TiZr2MoN4 (space group P3m1, trigonal), on the lattice of TiNb2MoN4 / DFT-PBEsol / mean nearest-neighbour (NN) spacing: 2.159 Å / mean bond length between the Zr site and its 6 nearest neighbours: 2.232 Å
CsHS (space group P2_1/m, monoclinic) / r²SCAN+D3(BJ)-ATM / formation energy: -0.98 eV atom⁻¹; vs observed: CsHS (Pm-3m): formation enthalpy = -263 kJ/mol (298 K)